Compound	System	Functional	Remark	Result
the reaction Ru(PhEt)(chd)* → Ru(cyclo[C(CHCH3)CHCHCHCHCH])(chd)* + H* on Ru(0001) precovered with 7.5 O per nm²	1.59 nm² cell, PhEt: ethylbenzene, chd: 1,3-cyclohexadiene	harmonic transition-state theory on RPBE//rev-vdW-DF2	may be too fast, as any rise to the separated fragments isn't counted; the reactant is unbound in this method, so this means little	log10 of the forward rate constant in s⁻¹ at 200 °C 7.6; log10 of the forward rate constant in s⁻¹ at 300 °C 8.5; log10 of the forward rate constant in s⁻¹ at 400 °C 9.2
SiH2Br* → SiHBr* + H* on Mo(110)	-	harmonic transition-state theory on r²SCAN+rVV10//rev-vdW-DF2	the same calculation in rev-vdW-DF2 missed its lab check on barriers	log10 of the forward rate constant in s⁻¹ at 200 °C 12.7; log10 of the forward rate constant in s⁻¹ at 300 °C 12.8; log10 of the forward rate constant in s⁻¹ at 400 °C 12.9; log10 of the reverse rate constant in s⁻¹ at 300 °C, per site at unit coverages 7.9